DFT results

r²SCAN+rVV10 gives tetragonal Cs₄Ag₂F₁₃ in #123 a crystallographic density Dx of 4.67 g/cm³, a decomposition energy (negative if stable) of 22 meV/atom and an E_coh per atom of 3.05 eV per atom.
r2SCAN predicts that YbTaON2 in Pnma (remark: the magnetic order is undecided) has a maximum local moment m_max of 0.81 μB, a magnetization of 0.00 T, a magnitude of the spin polarisation P at the Fermi energy of 0.0 % and an E(lowest non-FM order) − E(FM) of 0.0 meV per magnetic atom.
HSE06 gives tetragonal K₂LiYBi₂ in #115 a computed minimum direct band gap of 1.82 eV.
r2SCAN gives LiCaAlN2 in P21/c a magnetic moment per atom of 0.0 Bohr magnetons per atom.